r²SCAN on HSE06 geometries run on 4H-SiC, Cd incorporated on the Si sublattice (Cd_Si), 4H polytype, charge -1, spin 1/2, on the hexagonal site of Si, about C1 symmetry, nucleus: C with 3 Si at 1.81 to 1.84 Å and 1 Cd at 2.15 Å, 3.5 Å from the atom with the most spin (remark: in a test radical the isotropic part was over 25% off the all-electron value) finished: isotropic ¹³C hyperfine coupling a = 21.9 MHz, axial ¹³C hyperfine coupling b (A∥ = a + 2b) = 16.1 MHz
PBEsol on HSE06 geometries run on cubic C in Fd-3m, Mg-vacancy complex (Mg_C–V_C), charge -3, spin 1/2, about Ci symmetry, nucleus: C with 3 C at 1.49 to 1.51 Å and 1 Mg at 2.07 Å, with the most spin, mean of 2 alike (remark: not a gapped ground state in this method) finished: isotropic ¹³C hyperfine coupling a = 53.0 MHz, axial ¹³C hyperfine coupling b (A∥ = a + 2b) = 17.2 MHz, net spin on the atom (in its Voronoi cell) = 0.154 electrons